crystal & system & functional & minimum intra-cluster Ni-Ni bond length [angstrom] & shortest distance to a surface C atom [angstrom] & total Bader charge of the cluster [e] & cluster-projected net spin moment, Hirshfeld scheme [μB] & cluster adhesion energy referenced to the unrelaxed gas-phase cluster in its supported shape (positive means bound) [eV] \\
\hline
a 6-atom Ni cluster on bare TiC(100) & lowest heaped or upright form & r2SCAN+rVV10 & 2.29 & 1.83 & 0.00 & 2.9 & 11.29 \\